CdZnS2 in P-4m2, 300 K by r²SCAN → lattice thermal conductivity 14 W/m·K, κ_lat without phonon-isotope scattering 15 W/m·K, phonon thermal conductivity κ_ph in grains of size 100 nm 6.2 W/m·K, phonon thermal diffusivity 8.3 mm²/s, constant-volume volumetric heat capacity ρc_v 1.70 MJ/(m³ K), anharmonic phonon line width in % of frequency (heat-capacity-weighted average) 1.1